At the LAK on r2SCAN geometries level, an O atom (bonded to 4 Zn; 2.61 Å from the defect) at interstitial H (charge -1; as H on metal; nearest metals Ga at 1.6 Å, Zn at 2.6 Å, Zn at 2.9 Å, Zn at 3.0 Å and Zn at 3.0 Å) in amorphous mixed oxide of indium, gallium and zinc in the atomic proportions 1:1:4 (remark: such values missed their lab check; a learned potential made the glass; usually not the lowest form at this charge; the sign means little, as η is near 1) shows a quadrupole coupling C_Q of ¹⁷O of 2.69 MHz.